DFT results

| compound | space group | case | functional | remark | result |
|---|---|---|---|---|---|
| KBH4(100) | P42/nmc, #137 | 11.6 Å film | HISS | - | conduction band minimum below the vacuum level 0.8 eV |
| Mg2ZrNi9 | R-3m, #166 | hafnium substitutional on zirconium (HfZr), 1 in 4 | DFT-PBEsol | doubtful | electron spin polarization in an energy window around EF -10.85 %; M_tot per cell 5.503 μB; maximum site-projected spin moment 0.178 μB |